We ran GGA-PBEsol on a (10-10) slab of Ca2Pd6Sb3 (calcium palladium antimonide) (P-62m, hexagonal) (13.2 Å slab) and found that its E_surf is 0.71 J m-2.

We ran r²SCAN on the (100) surface of Cu2AlBSe4 (I-4) (8.1 Å film) (remark: doubtful: the cells may differ in a second way, such as a distortion that only some of them made, so their differences needn't come from the stated change) and found that its E_surf is 0.87 J m-2.

We ran GGA-PBEsol on a (010) slab of La2AgF8 (lanthanum silver fluoride) (C2/m, monoclinic) (16.9 Å slab) and found that its E_surf is 0.38 J m-2.

We ran r²SCAN on a (110) slab of Cs2Pd3S4 (cesium palladium sulfide) (Fmmm, orthorhombic) (5.4 Å slab) and found that its E_surf is 0.69 J m-2.

When a (11-20) slab of CsY2TlSe4 (cesium yttrium thallium selenide) (P-6m2, hexagonal) (8.3 Å slab) is calculated with GGA-PBEsol, the E_surf is 0.53 J m-2.

When a (110) slab of RuO2 (ruthenium oxide) (P42/mnm, tetragonal) (6.3 Å slab) is calculated with MACE-MPA-0 (machine-learned potential), the E_surf is 1.05 J m-2.

When the (100) surface of KAgSe (P4/nmm) (17.8 Å film) is calculated with PBEsol+D3(BJ) (remark: doubtful: it includes the strain energy of another functional's geometry), the E_surf is 0.72 J m-2.

When the (110) surface of MgNbCo2 (P4/mmm) (8.6 Å film) is calculated with SevenNet-l3i5 (machine-learned potential), the E_surf is 1.31 J m-2.

We ran r²SCAN on a (100) slab of AlTiTaO6 (aluminum titanium tantalum oxide) (P42nm, tetragonal) (9.2 Å slab) and found that its E_surf is 1.24 J m-2.

When AlB2PAs2 (100) (Imm2, orthorhombic) (5.3 Å slab) is calculated with PET-OMat-S+D3(BJ) (machine-learned potential), the E_surf is 1.34 J m-2.

We ran OFR2 on the (010) surface of HfSiC2 (Pmc21) (18.6 Å film) (remark: doubtful: it includes the strain energy of another functional's geometry) and found that its E_surf is 2.18 J m-2.

When a (100) slab of YSc4N5 (yttrium scandium nitride) (I4/m, tetragonal) (10.8 Å slab) is calculated with r²SCAN, the E_surf is 1.75 J m-2.

When the (0001) surface of Ru6Pt (R-3m) (15.4 Å film) is calculated with GGA-PBEsol, the E_surf is 2.75 J m-2.

We ran PET-OMAD-S (machine-learned potential) on ordered Sc0.25In0.25Ga0.5N (010) (C2/m, monoclinic) (7.8 Å slab) and found that its E_surf is 1.97 J m-2.

We ran r²SCAN on CdZn2SSe2 (100) (I-4m2, tetragonal) (4.0 Å slab) and found that its E_surf is 0.34 J m-2.

When MgPb4S4Se (100) (Imm2, orthorhombic) (4.1 Å slab) is calculated with HSE (remark: doubtful: it includes the strain energy of another functional's geometry), the E_surf is 0.21 J m-2.